HF attack on an In(OH)2(H2O)-AsH2 cluster representing InAs with In–As bond rupture in aqueous medium (microsolvated by 6 extra waters, 1 mol/L etchant, metal binds the entering ligand first) was studied in PBE0-D3(BJ)/SMD//B3LYP-D4 (remark: this method missed its lab check; the metal has fewer neighbors than in many solids, so may react far more easily than its film; the metal may hold too few waters; ωB97M-V's barriers on metals are below measured ones), where its activation free energy at 25 °C (largest rise from the reactants or any earlier minimum, on or off the pathway) equals 84.7 kJ/mol and its per-bond log10 TST rate (rate in s⁻¹) for 1 M etchant at T = 25 °C equals -2.0. The F-B pair (F_i–B_C) in 4H-SiC (4H polytype, charge -1, spin 1/2, on the quasi-cubic site of C, about Cs symmetry, nucleus: C with 4 Si at 1.86 to 1.93 Å, 4.49 Å from the atom with the most spin) was studied in hybrid DFT (HSE06) (remark: this charge is never the stable one), where its isotropic ¹³C hyperfine coupling constant equals 3.89 MHz, its dipolar ¹³C hyperfine coupling constant T (A∥ = a_iso + 2T) equals 1.70 MHz, its spin-up minus spin-down electron count in the atom's Voronoi cell equals 0.013 electrons, its l = 0 projected spin population in the atom's PAW sphere equals 0.001 electrons and its spin-up minus spin-down p occupation in the atom's PAW sphere equals 0.008 electrons. HF/HCl-induced Si–O scission in Si(OSiH3)3-OSiH3 (a cluster mimicking SiO2) in aqueous medium (associative reaction path, 1 M etchant as a preformed complex, 3 added explicit waters) was studied in LC-ωPBE-D3(BJ)/SMD//B3LYP-D4 (remark: this method missed its lab check; in ωB97M-V/SMD it lies below a neighboring minimum, so is no barrier from that side), where its Gibbs free energy of the second transition state (H transfer) relative to the separated reactants at 25 °C equals 63.3 kJ/mol. Within r2SCAN+rVV10, an unsupported orthorhombic GeO2(100) film (α-PbO2 type, Pbcn, 6 cation layers) (reference cell for hkl: 4.3 × 5.3 × 4.8 Å, adsorbate loading per face: 1 H2O per 25 Å²) (remark: not checked against measurements) is found to have an average bond distance in metal layer 1 counting inward from the surface (mean of top and bottom) of 1.857 Å, an average bond distance in metal layer 2 counting inward from the surface (mean of top and bottom) of 1.885 Å and an average bond distance in metal layer 3 counting inward from the surface (mean of top and bottom) of 1.891 Å. Within ωB97M-V//ωB97X-D3(BJ), the reaction Cr(CO)4(PH3)(g) + e⁻ → Cr(CO)3(PH3)⁺(g) + CO(g) + 2e⁻ (remark: not checked against measurements; far from the other functionals; a ground state's spin is unsure) is found to have a thermochemical threshold at 0 K of 7.20 eV. Within r2SCAN molecular dynamics, one impact of a neutral 50 eV Ar atom on F-terminated Si(100)-(2×1) (one F per dimer atom) (incidence angle 0° from the normal, aiming point displaced 0.1 Å from the centre of the widest gap between the outermost atoms, closest approach of the incident line 1.89 Å to Si 1.2 Å down and 0.15 Å to Si 2.5 Å down from the top, substrate temperature 0 K, depths taken below the uppermost host atom, with negative values above it) (remark: the slab is thin for this impact; one trajectory, not a mean) is found to have a projectile depth in the 503.9 fs snapshot of 3.18 Å. The reaction O-SiH2(OH)* + H2O → O-SiH(OH)2* + H2 (co-reactant's ligand exchange; following O-H* + SiH2(NEt2)2 → O-SiH2(NEt2)* + HNEt2 and then O-SiH2(NEt2)* + H2O → O-SiH2(OH)* + HNEt2; the grafted Si is bonded to one O of the surface) on (101) surface of α-cristobalite SiO2 with 4.9 Q³ silanols per nm² (in-plane supercell area of 1.63 nm²) was studied in HSE06-D3(BJ)//r2SCAN+rVV10 with a ωB97M-V cluster correction (remark: not checked against measurements), where its energy change on reactant adsorption (adsorbed minus separated) equals -0.76 eV, its reaction energy from separated reactants to separated products equals -1.22 eV, its pre-desorption reaction energy E_rxn (vs. separated reactants) equals -1.29 eV and its volatile by-product desorption energy equals 0.07 eV. Ga-N bond breaking by HF2⁻(aq) in GaN modeled as a GaF2(H2O)-NHGa(OH)2(H2O) cluster (microsolvated by 3 extra waters, 1 mol/L etchant, metal binds the entering ligand first) was studied in ωB97M-V/SMD//B3LYP-D4 (remark: this method missed its lab check; rough, as its top isn't a saddle; the metal has fewer neighbors than in many solids, so may react far more easily than its film; the metal may hold too few waters; ωB97M-V's barriers on metals are below measured ones; forms with a further bridge, which can be much lower, were left out), where its gas-phase electronic component of the free-energy barrier at 25 °C equals 66.7 kJ/mol, its solvation contribution to the Gibbs free energy of activation (implicit solvent, 25 °C) equals 3.2 kJ/mol, its ΔZPVE term in ΔG‡ (25 °C) equals -10.3 kJ/mol, its ΔH‡_thermal (25 °C, excl. ZPE) equals 2.6 kJ/mol and its entropic contribution (−TΔS‡) to the Gibbs free energy of activation at 25 °C equals -5.8 kJ/mol. Within r2SCAN+rVV10, one Sc adatom on free-standing monolayer h-BN with a tetravacancy (one N and its three neighbours removed) whose 6 rim atoms each hold one H (at its energetically most favourable site) (remark: a lower state that displaces an atom of the sheet isn't counted) is found to have an atom-to-midplane distance of the sheet of 1.74 Å, a QTAIM charge of Sc of 0.46 e, a μ_Sc (Hirshfeld) of 0.66 Bohr magnetons, a M_tot of 1 Bohr magnetons, a shortest Sc–N interatomic distance of 2.35 Å and a shortest Sc–B interatomic distance of 2.64 Å. Within r2SCAN+rVV10, wurtzite GaN with 8.33% Zn and 8.33% Ti on the cation sublattice ((0001) film, 0% biaxial strain, Ga40Zn4Ti4N48 SQS cell, homogeneous polarization switching via the h-BN-like structure) is found to have a volume per cation at the transition state of 21.91 Å³, a c/a (TS) of 1.550 and a theoretical band-gap energy (at the transition state) of 2.01 eV. An H atom (of a hydroxyl; nearest O at 1.035 and 1.44 Å; its O has Ga at 1.89 Å (which has 4 O), Ga at 2.00 Å (4 O)) at an O vacancy holding two H (charge +2; as one H on metal and a hydroxyl; the missing O was bonded to 3 Ga; nearest metals Ga at 1.8 Å, Ga at 1.8 Å, Ga at 2.3 Å, Ga at 2.9 Å and Ga at 3.3 Å) in Ga2O3 (amorphous) was studied in DFT (r2SCAN) (remark: such values missed their lab check, which had only other elements; a learned potential made the glass), where its ²H QCC (C_Q) equals 0.127 MHz and its electric field gradient asymmetry parameter equals 0.16. Within LAK on r2SCAN geometries, an O atom (bonded to 3 Ga; 3.35 Å from the defect) at interstitial H (charge +1; as a hydroxyl; nearest metals Ga at 2.4 Å, Ga at 2.5 Å, Ga at 2.9 Å, Ga at 3.1 Å and Zn at 3.3 Å) in Ga-Zn-O in the amorphous phase (Ga:Zn at. ratio 5:1) (remark: such values missed their lab check; a learned potential made the glass; the sign means little, as η is near 1) is found to have an oxygen-17 quadrupolar coupling C_Q of 3.97 MHz. the fourth intermediate in the aqueous cleavage of the Si-N bond of Si(NHSiH3)(NH2)2-NH2 (a cluster model of silicon nitride) by H3PO4 (3 further explicit waters, etchant at 1 mol/L, associative path; at this point: adduct) was studied in B3LYP-D4/C-PCM, where its new Si–O bond length equals 1.638 Å and its entering group–reaction centre–leaving group bond angle equals 92 °. Within CCSD(T) with a fixed core hole on r2SCAN+rVV10 geometries, an O atom (bonded to H and C) of gaseous methanol (MeOH) (molecule in isolation) is found to have an O 1s core-level shift with respect to O bound to 2 H atoms in gaseous H2O of -0.77 eV. Within PBEsol ΔSCF on HSE06 geometries, a Zr atom (bonded to 6 O at 2.01 to 2.24 Å; 2.4 Å from the defect's centre; 1.5 Å into the orthorhombic Hf0.5Zr0.5O2 from the interface) at an O vacancy (charge +2; at the interface) in a stack of orthorhombic Hf0.5Zr0.5O2(100) on amorphous Al2O3 (remark: atoms' shifts narrowly missed their lab check; one small model of the interface; the alloy is an ordered stand-in) is found to have a change in the same atom's Zr 3d binding energy on introducing the defect of 0.12 eV, an initial-state contribution to the Zr 3d core-level shift relative to the same atom without the defect of 0.05 eV and a core-hole screening contribution to the Zr 3d shift with respect to the same atom in the absence of the defect of 0.07 eV. An ordered monolayer of the carboxylic acid C7HF5O2 (R-COOH → RCOO* + H*, R = pentafluorophenyl, H* on a surface anion) on alpha-phase Al2O3 with a clean exposed (0001) plane was studied in r2SCAN+rVV10 on rev-vdW-DF2 geometries (remark: not checked against measurements; a small difference, which magnifies errors; at one density or more, a surface atom has sunk, which raises the work function, and another form may be as low), where its differential reaction energy per molecule from 2.04 to 2.56 molecules/nm² (negative = favorable) equals -1.6 eV. An interstitial Fe atom in wurtzite BeO [P63mc] (optimal growth conditions for doping, Fe at 0 eV on a chemical-potential scale where the pure element is 0) was studied in r2SCAN with HSE06 band edges (remark: a lower state may be missing; the defect may not keep this charge in a larger cell; an unsure finite-size correction; not checked against measurements), where its defect formation energy of the +5 charge state for E_F at the valence band edge equals -1.61 eV. Within ωB97M-V/SMD//B3LYP-D4, the aqueous cleavage of the Si-C bond of SiF3-C2H5 (a cluster model of a low-k film, as made or after a plasma) by acid hydrolysis with H3O⁺ (3 further explicit waters, etchant at 1 mol/L, associative path) (remark: this method missed its lab check; in ωB97M-V/SMD it lies below a neighboring minimum, so is no barrier from that side; probably too high, as the hydronium must stay beside the bond) is found to have a ΔG of TS1 for Si-O bond formation at 25 °C with respect to the separate reactants of 66.3 kJ/mol. Within r2SCAN+rVV10, the band of the antisymmetric Hf-O stretch of O bonded to three Hf and Mo (mixed with the Mo-O stretch of OH bonded to Hf and Mo; the 3rd highest in wavenumber of 3 such; one mode per cell) at the reacting site after the step O-MoF5* + H2O → O-MoF4(OH)* + HF (earlier: MoF6 binds at O-H and loses F as HF) on hydroxylated monoclinic HfO2(-111), with 2.3 terminal OH and 2.3 bridging OH per nm² (1.3 nm² cell) (remark: not checked against measurements; other bonds also changed, which the equation doesn't show; the product may have lower forms; less sure, as it couples to atoms that were held) is found to have an IR intensity per cell with the field normal to the surface of 17 km/mol. Within optB88-vdW//rev-vdW-DF2, the dissociation of adsorbed CH2C(OH)CHCO into adsorbed CH2C(O)CHCO and H on Pt(111) (remark: the same calculation in rev-vdW-DF2 missed its lab check) is found to have an activation barrier relative to the adsorbed reactant of 0.58 eV and an E_TS − E(gas-phase reactant) of -2.24 eV. a lone Al adatom on stepped Rh(111) at the B step (triangular microfacet) was studied in RPBE (remark: the same calculation in r2SCAN+rVV10 missed its lab check on barriers), where its upper-terrace surface diffusion activation energy, hop mechanism equals 0.175 eV, its step-edge diffusion barrier (hopping along the step's foot) equals 0.275 eV, its step-edge crossing barrier for a downward hop, referenced to the adatom at the upper edge equals 0.522 eV, its step-edge (Ehrlich–Schwoebel) barrier for interlayer hopping, descent saddle minus terrace saddle equals 0.405 eV, its step-descent barrier by exchange, from the upper step edge equals 0.324 eV and its ESB for descent by exchange (descent transition state relative to terrace transition state) equals 0.207 eV. The H-H pair (H_i–H_i) in zircon-type ZrSiO4 (charge +1, spin 1/2, about C1 symmetry, nucleus: O with 1 Si at 1.61 Å and 2 Zr at 2.17 to 2.20 Å, 2.17 Å from the atom with the most spin) was studied in r2SCAN on HSE06 geometries (remark: this charge is never the stable one), where its spin-up minus spin-down electron count in the atom's Voronoi cell equals 0.044 electrons. The reaction H2 → H* + H* (dissociative adsorption) on bare cubic TaN(100), distorted (1.54 nm² cell) was studied in r2SCAN+rVV10 (remark: its electronic state is in doubt; other bonds change too; the ideal slab's distortion is peculiar to this cell), where its ZPE(TS) − ZPE(adsorbed state) equals -0.07 eV, its change in the transition-state energy on including ZPE, versus separated reactants equals 0.05 eV, its ZPE shift of the initial-state adsorption energy (before reaction) equals 0.12 eV and its ZPE(product) − ZPE(separated reactants) equals 0.13 eV. a shorted capacitor of wurtzite Al0.67Sc0.33N (0001) on W(110) and under Al(111) (8 cation planes thick, ordered alloy with zigzag chains of the rarer cation, bcc W and fcc Al strained to fit the film, abrupt single-domain model, polarized toward the top interface, at the interface that the polarization points away from) was studied in r2SCAN+rVV10 (remark: not checked against measurements), where its interlayer spacing between the last cation layer of the film and the first electrode layer equals 2.57 Å, its buckling of the interfacial electrode plane equals 0.27 Å, its areal charge density σ of the nearer electrode half from Bader analysis equals 3.20 e/nm², its avg. Bader charge, outermost film N equals -2.01 e and its signed distance from the film's outermost cation plane to its outermost nitrogen atom (outward positive) equals 0.90 Å.